Computed values

Task: estimate the harmonic transition-state theory on RPBE//rev-vdW-DF2 result for the reaction Al(CH3)3* → Al(CH3)2* + CH3* on Rh(111) precovered with 1.9 acac per nm² (1.57 nm² cell, acac: acetylacetonate) (remark: an adsorbed state may be short-lived; may be too fast, as any rise to the separated fragments isn't counted).
Answer: log10 of the rate constant of the forward reaction in s⁻¹ at 200 °C 12.2, log10 of the rate constant of the forward reaction in s⁻¹ at 300 °C 12.3 and log10 of the rate constant of the forward reaction in s⁻¹ at 400 °C 12.4

Task: estimate the harmonic transition-state theory on rev-vdW-DF2 result for the reaction CH3O* → CH3* + O* on Ir(100) (remark: this method missed its lab check on barriers).
Answer: log10 of the rate constant of the forward reaction in s⁻¹ at 200 °C -3.6, log10 of the rate constant of the forward reaction in s⁻¹ at 300 °C -0.6, log10 of the rate constant of the forward reaction in s⁻¹ at 400 °C 1.5 and log10 of the reverse rate coefficient in s⁻¹ per surface site at 300 °C, for unit coverages of the reacting species -3.1

Q: What does harmonic transition-state theory on rev-vdW-DF2 give for CH3CH2OH(a) → CH3CHOH(a) + H(a) on the Ru(0001) surface with a preadsorbed oxygen density of 9.8 atoms/nm² (1.02 nm² cell) (remark: this method missed its lab check on clean surfaces' barriers; the barrier may be too high, as the path starts above the reactants' lowest state)?
A: The log10 of the rate constant of the forward reaction in s⁻¹ at 200 °C is 1.8, the log10 of the rate constant of the forward reaction in s⁻¹ at 300 °C is 3.8, the log10 of the rate constant of the forward reaction in s⁻¹ at 400 °C is 5.2 and the log10 of the reverse rate coefficient in s⁻¹ per surface site at 300 °C, for unit coverages of the reacting species is 10.5.

Task: estimate the harmonic transition-state theory on RPBE//rev-vdW-DF2 result for MoO2I2(a) → MoOI2(a) + O(a) on the Mo(110) surface with a preadsorbed zinc density of 14.3 atoms/nm² (1.12 nm² cell) (remark: an adsorbed state may be short-lived; it may split as it lands; DFT didn't follow the whole path; may be too fast, as any rise to the separated fragments isn't counted).
Answer: log10 of the rate constant of the forward reaction in s⁻¹ at 200 °C 1.3, log10 of the rate constant of the forward reaction in s⁻¹ at 300 °C 3.3 and log10 of the rate constant of the forward reaction in s⁻¹ at 400 °C 4.6

Q: What does harmonic transition-state theory on optB88-vdW//rev-vdW-DF2 give for the reaction COOH* → CO* + OH* on Al/Cu-terminated θ-CuAl2(101) (remark: the same calculation in rev-vdW-DF2 missed its lab check on barriers; the saddle is mainly another motion than the bond's breaking)?
A: The log10 of the rate constant of the forward reaction in s⁻¹ at 200 °C is 6.8, the log10 of the rate constant of the forward reaction in s⁻¹ at 300 °C is 8.0, the log10 of the rate constant of the forward reaction in s⁻¹ at 400 °C is 8.8 and the log10 of the reverse rate coefficient in s⁻¹ per surface site at 300 °C, for unit coverages of the reacting species is 2.3.